V2Sn [I4/mmm], +4.5% biaxial strain in the (001) plane / LDA / mean density of states in a window of roughly ±0.2 eV centred on EF 0.627 states/eV per atom / average electron speed at the Fermi level 2.875 10⁵ m/s
Zn3Hg2S4Te [Imm2], biaxially strained by -0.8% in the (001) plane / optB88-vdW / mean density of states in a window of roughly ±0.2 eV centred on EF 0.032 states/eV per atom